Ba3Mn4Hg2As4 (#139) by DFT (r2SCAN) => density ρ 6.76 g cm⁻³, decomposition energy (negative if stable) 26 meV per atom, cohesive energy of the solid 3.29 eV atom⁻¹, density of states at the Fermi level 0.29 per eV per atom